First-principles data

Ir(111) clean surface, reaction TaCl5 → TaCl4* + Cl* (dissociative adsorption), cell cross-section 1.02 nm² parallel to the surface by r²SCAN+rVV10 => transition-state interatomic distance of the Ta–Cl bond broken in the reaction 3.28 angstrom, lower bound on ν_imag at the transition state 89 1/cm